| compound | symmetry | case | theory | result |
|---|---|---|---|---|
| Ge2Si | P3m1 | - | DFT-PBEsol | lattice constant a 3.960 Å; lattice constant c 9.692 Å; density 4.374 g/cm³; mean distance to the nearest neighbour 2.413 Å; shortest distance from Si to its first shell of neighbours 2.402 Å; longest distance from Si to its first shell of neighbours 2.419 Å |
| monoclinic TaNb₃O₈ | C2/m | pressurized to 5 GPa | BLYP | volume 12 Å³ per atom |